Simulation summary

CoAs in Pnma, (010) surface, 3.5 Å film
functional: r2SCAN+rVV10
magnetic moment: 0.13 Bohr magnetons per atom

Fe3Th in R-3m, #166
functional: PBEsol+U
magnetic moment: 1.37 Bohr magnetons per atom
measured: saturation moment per atom = 1.03 μB (PuNi3 type, 0 K)